Calculated properties

## anatase TiO2:Ta,Li (3 Ta and 1 Li at Ti sites, 16-formula-unit cell), most stable arrangement identified, unstressed, Pmm2 (No. 25)
r²SCAN+rVV10 results
remark: not checked against measurements
mean bond length of Ti: 1.947 Å
shortest bond of Ti: 1.822 Å
effective coordination number of Ti: 5.9
largest displacement of Ti from its ideal site: 0.10 Å
mean bond length of Ta: 1.961 Å
shortest bond of Ta: 1.898 Å

## rutile cell of 16 TiO2 formula units with 1 Ti replaced with B and 1 H inserted interstitially, lowest-energy configuration found, zero stress, space group P1
r²SCAN+rVV10 results
remark: not checked against measurements; the rutile cell can't hold a distortion that may lower it
mean bond length of Ti: 1.948 Å
shortest bond of Ti: 1.762 Å
effective coordination number of Ti: 5.8
largest displacement of Ti from its ideal site: 0.21 Å
mean bond length of B: 1.390 Å
shortest bond of B: 1.378 Å